PBE+D3(BJ) gives 1T-TiSe$_{2}$ [P-3m1] (ε$_{biax}$ = -1.6% in the (0001) plane) a wavenumber of the lowest-lying optical phonon at the Brillouin zone centre (negative if imaginary) of 140.6 cm⁻¹.
PET-OMat-S (machine-learned potential) predicts that tetragonal PdAg$_{3}$ [I4/mmm] ([001] axis strained uniaxially by +3%) has a wavenumber of the lowest-lying optical phonon at the Brillouin zone centre (negative if imaginary) of 108.1 cm⁻¹.